PtSSe in P-3m1, two-dimensional crystal, thickness 1 layer / rev-vdW-DF2 / cleavage energy 0.40 J/m^2
SnTiHf2S8 in C2/m, two-dimensional crystal, thickness 1 layer / MACE-MPA-0+D3(BJ) (machine-learned potential) / cleavage energy 0.41 J/m^2